{"compound": "gas-phase reaction Zr(N(CH3)2)4 → Zr(CH3NCH2)(N(CH3)2)2 + HN(CH3)2", "method": "PBE0-D3(BJ)", "remark": "not checked against measurements", "molar reaction enthalpy at 298 K [kJ/mol]": 226.1, "entropy change of the reaction at 298 K and 1 bar [J/(mol K)]": 156}
{"compound": "Cl occupying the oxygen site in amorphous 1:3:6 In-Ga-Zn oxide", "system": "n-type limit (EF at the CBM), references ½Cl2 and ½O2", "method": "r²SCAN", "remark": "a learned potential made the glass; not checked against measurements", "σ of the defect formation energy E^f over all sampled sites for q = +1 [eV]": 0.69}
{"compound": "amorphous Al2O3 film surface with an areal OH density of 7.2/nm²", "system": "reaction O-H* + HfCp2Me2 → O-Hf(C5H5)Me2* + CpH (HfCp2Me2 = bis(cyclopentadienyl)dimethylhafnium), 1.11 nm² periodic slab, gas held at 10 Pa", "method": "transition-state theory on rev-vdW-DF2//r2SCAN+rVV10", "remark": "this method missed its lab check on sticking probabilities; a lower path may exist; includes a surface proton's move; one patch of a glass that a learned potential made; the slab has a lower form; with estimated vibrations", "log10 of the rate constant from the adsorbed state in s⁻¹ at 250 °C": 6.8}
{"compound": "β-Si3N4", "space_group": "P63/m", "system": "interstitial H, charge 0, spin 1/2, about C3h symmetry, nucleus: Si with 4 N at 1.73 to 1.74 Å, 2.68 Å from the atom with the most spin, mean of 3 alike", "method": "PBEsol on HSE06 geometries", "remark": "this charge is never the stable one", "net spin within the atom's Voronoi cell [electrons]": 0.000}
{"compound": "(001)-oriented silicon (2×1 surface, bare apart from the active site)", "system": "band of the Si-H stretch of SiH bonded to three Si (one mode per cell) at the reacting site after the step SiH2* → SiH* + H* (bridging neighbouring atoms of two dimers in one row (Si and Ge)), 2.4 nm² per periodic cell", "method": "PBEsol", "remark": "not checked against measurements; the product may have lower forms; rough, from few k-points", "infrared intensity per cell, sum of the two in-plane polarizations [km/mol]": 8.6}
{"compound": "the reaction CH3C(O)2CHC(CH2)O* → CH3C(O)2CHC(CH)O* + H* on Ru(10-11)", "method": "harmonic transition-state theory on r2SCAN+rVV10//rev-vdW-DF2", "remark": "the same calculation in rev-vdW-DF2 missed its lab check on barriers", "log10 of the forward rate constant in s⁻¹ at 200 °C": 5.6, "log10 of the forward rate constant in s⁻¹ at 300 °C": 7.0, "log10 of the forward rate constant in s⁻¹ at 400 °C": 7.9, "log10 of the reverse reaction rate per site in s⁻¹ at unit coverages and 300 °C": 5.8}
{"compound": "amorphous SiO2 film surface with an areal OH density of 4.1/nm²", "system": "reaction O-H* + RuCp2 → O-Ru(C5H5)* + CpH (RuCp2 = bis(cyclopentadienyl)ruthenium), in-plane cell area 1.45 nm²", "method": "rev-vdW-DF2//r2SCAN+rVV10", "remark": "r2SCAN+rVV10 missed its lab check on barriers; one patch of a glass that a learned potential made; the adsorbed and transition states count from slightly different forms of the surface; the reference surface relaxed to a lower form; the slab has a lower form", "activation barrier relative to the adsorbed state [eV]": 1.57}
{"compound": "gaseous 4-methylamino-3-penten-2-one (Hacnac)", "system": "C atom (bonded to 3 H and C; C-C 1.51 Å), molecule in vacuo", "method": "r2SCAN ΔSCF on r2SCAN+rVV10 geometries", "binding energy Eb of the carbon 1s level with respect to the vacuum level on a scale anchored to one measured peak [eV]": 290.18, "shift in C 1s core ionisation energy relative to carbon attached to 4 H in CH4 gas [eV]": -0.66, "C 1s CLS in the initial-state approximation, relative to C bonded to 4 H in an isolated CH4 molecule [eV]": 0.10, "final-state contribution to the C 1s core-level shift relative to C bonded to 4 H in gas-phase CH4 [eV]": -0.76}
{"compound": "O atom transfer from adsorbed MoOBr4 to the Si-terminated Mo3Si(110) surface, leaving MoBr4*", "method": "rev-vdW-DF2", "d(Mo–O) at the transition state for the bond being cleaved [Å]": 2.77, "magnitude of the imaginary vibrational wavenumber at the saddle point, slab kept rigid [cm⁻¹]": 130, "Bader charge on the adsorbate in the transition state (net) [e]": -2.19, "change in forward activation energy on including zero-point energy [eV]": -0.01}
{"compound": "AlN(0001), with NH2 on three in four of the top Al atoms and NH3 on the rest", "system": "reaction N-H* + Hf(NEtMe)4 → N-Hf(NEtMe)3* + HNEtMe (Hf(NEtMe)4 = tetrakis(ethylmethylamido)hafnium), 1.00 nm² cell, gas at 10 Pa", "method": "transition-state theory on optB88-vdW//r2SCAN+rVV10", "remark": "r2SCAN+rVV10 missed its lab check on sticking probabilities; crowded by its periodic images; the polar slab has an unscreened field", "log10 of net reaction events per site per second at 150 °C, disregarding competing reactions": -2.4, "log10 of net reaction events per site per second at 250 °C, disregarding competing reactions": -2.8, "log10 of net reaction events per site per second at 350 °C, disregarding competing reactions": -3.2, "log10 of net reaction events per site per second at 450 °C, disregarding competing reactions": -3.4}
{"compound": "titanium carbide TiC", "space_group": "Fm-3m, no. 225", "system": "B at an interstitial site, lowest-energy site, B coordinated by 4 C and 4 Ti", "method": "r²SCAN", "nearest B–C separation [Å]": 1.74, "nearest B–Ti separation [Å]": 2.11, "separation of the boron atom from the closest ideal B-neighboring titanium lattice site [Å]": 1.88}
{"compound": "wurtzite ZnO", "space_group": "P63mc", "system": "Zr on Zn's site, charge +2, no free-carrier scattering, 1e20 defects/cm³, averaged over directions", "method": "r2SCAN + T-matrix and Boltzmann transport", "remark": "this method missed its lab check on dopants that give free carriers; the defect's scattering is probably a little low; the change in the bonds probably reaches beyond the atoms calculated", "kL (T = 200 K) [W m⁻¹ K⁻¹]": 41.6, "kL (T = 400 K) [W m⁻¹ K⁻¹]": 22.4, "kL (T = 600 K) [W m⁻¹ K⁻¹]": 15.0}